DFT results

crystal & symmetry & functional & V/N [A^3/atom] \\
\hline
C15H10F2N2O5 & Pc & r²SCAN+rVV10 & 9 \\